First-principles data

According to LAK on r2SCAN geometries, an O atom (bonded to 1 In, 1 Ga and 2 Zn; 2.48 Å from the defect) at an O vacancy holding one H (charge +1; as H on metal; the missing O was bonded to 3 In and 1 Ga; nearest metals Ga at 1.9 Å, In at 2.2 Å, In at 2.4 Å, In at 2.6 Å and Ga at 3.6 Å) in amorphous InGaZnO4 (remark: such values missed their lab check; a learned potential made the glass) has a quadrupole coupling C_Q of ¹⁷O of 1.90 MHz.